First-principles data

When holes in Y2TiMoO8 (I-4) is calculated with r2SCAN + SOC, the largest ratio of power factor to scattering time at 300 K is 21 ×10¹⁰ W/(m K² s), the largest ratio of power factor to scattering time at 600 K is 30 ×10¹⁰ W/(m K² s) and the largest ratio of power factor to scattering time at 900 K is 29 ×10¹⁰ W/(m K² s).
When free carriers (electrons) in LiBaAs (P6̄m2, #187) is calculated with HSE06 + SOC, the max. power factor/τ (Seebeck magnitude ≥ 100 μV/K, T = 300 K) is 2.8 ×10¹⁰ W/(m K² s).
When free carriers (electrons) in SrSi(AsO₄)₂ (C2/m, #12) is calculated with r2SCAN + SOC, the largest ratio of power factor to scattering time at 300 K is 2.9 ×10¹⁰ W/(m K² s), the largest ratio of power factor to scattering time at 600 K is 7.9 ×10¹⁰ W/(m K² s) and the largest ratio of power factor to scattering time at 900 K is 14 ×10¹⁰ W/(m K² s).
When free carriers (electrons) in Ti₃TeO₈ (P1, #1) is calculated with HSE06 + SOC, the largest ratio of power factor to scattering time at 300 K is 12 ×10¹⁰ W/(m K² s), the largest ratio of power factor to scattering time at 600 K is 17 ×10¹⁰ W/(m K² s) and the largest ratio of power factor to scattering time at 900 K is 18 ×10¹⁰ W/(m K² s).
When electrons in As2S5 (C2/c) is calculated with HSE06 + SOC, the largest ratio of power factor to scattering time at 300 K is 17 ×10¹⁰ W/(m K² s), the largest ratio of power factor to scattering time at 600 K is 33 ×10¹⁰ W/(m K² s) and the largest ratio of power factor to scattering time at 900 K is 45 ×10¹⁰ W/(m K² s).
When p-type conduction in Ba₂SrCaSe₄ (P2/m, #10) is calculated with r2SCAN + SOC, the largest ratio of power factor to scattering time at 300 K is 6.9 ×10¹⁰ W/(m K² s), the largest ratio of power factor to scattering time at 600 K is 20 ×10¹⁰ W/(m K² s) and the largest ratio of power factor to scattering time at 900 K is 36 ×10¹⁰ W/(m K² s).
We ran r2SCAN + SOC on holes in Na3OCl (Pm-3m) (remark: The holes are so heavy that they may hop rather than move in bands, which the calculation assumes) and found that its largest ratio of power factor to scattering time at 300 K is 24 ×10¹⁰ W/(m K² s), its largest ratio of power factor to scattering time at 600 K is 34 ×10¹⁰ W/(m K² s) and its largest ratio of power factor to scattering time at 900 K is 34 ×10¹⁰ W/(m K² s).
When p-type conduction in Ho₂O₂Se (P3̄m1, #164) is calculated with HSE06, the largest ratio of power factor to scattering time at 300 K is 15 ×10¹⁰ W/(m K² s), the largest ratio of power factor to scattering time at 600 K is 32 ×10¹⁰ W/(m K² s) and the largest ratio of power factor to scattering time at 900 K is 47 ×10¹⁰ W/(m K² s).